{"compound": "TaCrS4", "space_group": "Cmmm, orthorhombic", "method": "GGA-PBEsol", "net spin moment [μB per atom]": 0.44}
{"compound": "Ag2PNS4", "space_group": "Cm, monoclinic", "system": "-0.8% biaxial strain in the (001) plane", "method": "PBE+D3(BJ)", "DOS within ~0.2 eV of E_F [states/eV per atom]": 0.405, "E_strained − E_unstrained [meV/atom]": 0.322, "mean in-plane normal stress in the tension-positive convention [GPa]": -0.252}
{"compound": "sidorenkite (MnNa3CPO7)", "system": "-1.6% uniaxial strain along [010]", "method": "GGA-PBEsol", "largest Mn–ligand distance in the first coordination shell [Å]": 2.403, "average transverse strain [%]": 0.386}
{"compound": "AlInSb2", "space_group": "F-43m", "method": "HSE", "remark": "doubtful: it includes the strain energy of another functional's geometry", "energy relative to the ordered P-4m2 structure [meV/atom]": 7.877}
{"compound": "MoW", "space_group": "Cmmm, orthorhombic", "method": "GGA-PBE", "unit-cell edge length a [Å]": 3.170, "lattice parameter b [Å]": 4.492, "lattice parameter c [Å]": 4.492, "volumetric mass density [g/cm³]": 14.52, "average nearest-neighbor distance ⟨d_NN⟩ [Å]": 2.749}
{"compound": "ScPO4", "space_group": "I-4, tetragonal", "method": "HSE", "theoretical direct band gap [eV]": 6.694}
{"compound": "L12 Sn3La", "system": "+0.75% uniaxial strain along [001]", "method": "GGA-PBEsol", "lowest zone-centre optic mode frequency (negative when imaginary) [cm⁻¹]": 58.06}
{"compound": "Cd3Hg3Zn2Se8", "space_group": "Cmm2", "method": "PET-OMat-S (machine-learned potential)", "lowest zone-centre optic mode frequency (negative when imaginary) [cm⁻¹]": 22.10}
{"compound": "TaNbC2", "space_group": "P4/mmm", "method": "PET-MAD-S 1.6 (machine-learned potential)", "polycrystalline shear modulus in the Voigt-Reuss-Hill approximation [GPa]": 134.1, "isotropic Young's modulus in the Voigt–Reuss–Hill (VRH) scheme [GPa]": 337.9, "elastic modulus C11 [GPa]": 401.9, "elastic modulus C12 [GPa]": 231.9, "elastic modulus C13 [GPa]": 67.75, "elastic modulus C33 [GPa]": 574.8}
{"compound": "Au2Cl3", "space_group": "R-3c, rhombohedral", "method": "revPBE", "DOS within ~0.2 eV of E_F [states/eV per atom]": 0.880}
{"compound": "GaInN2", "space_group": "Cm, monoclinic", "system": "-1% uniaxial strain along [001]", "method": "GFN1-xTB (tight binding)", "E_strained − E_unstrained [meV/atom]": 0.423, "uniaxial tensile stress (negative in compression) [GPa]": -0.893}
{"compound": "MoWS4", "space_group": "P-6m2, hexagonal", "system": "-3% biaxial strain in the (0001) plane", "method": "PBE+D3(BJ)", "V/N [Å³ per atom]": 16.5}